[r²SCAN] ordered Hf0.5Zr0.5O2 [Pc], substitutional lanthanum impurity at the hafnium site (La_Hf), defect with net charge -1 in the polar orthorhombic polymorph, (001) planes occupied alternately by hafnium and zirconium (remark: such values missed their lab check, which had only other elements; the frozen core may make Hf's shifts 10 to 20% too large): Hf 4f initial-state CLS (binding-energy scale, perfect-crystal reference) of one atom at a distance of 3.6 Å from the defect centre = -0.18 eV, Hf 4f initial-state CLS (binding-energy scale, perfect-crystal reference) of one atom at a distance of 3.8 Å from the defect centre = -0.25 eV
[PBE0-D3(BJ)/SMD//B3LYP-D4] HF-mediated Si–O bond scission in aqueous Si(OH)3-OTi(OH)3 (a molecular model of titanium silicate), 3 additional explicit H₂O, etchant at 1 mol L⁻¹, associative reaction path (remark: this method missed its lab check; the change with temperature is unreliable; the metal has fewer neighbors than in many solids, so may react far more easily than its film; the metal may hold too few waters; forms with a further bridge, which can be much lower, were left out): lg(k/s⁻¹) per bond from Eyring theory at 80 °C and c(etchant) = 1 mol/L = 4.3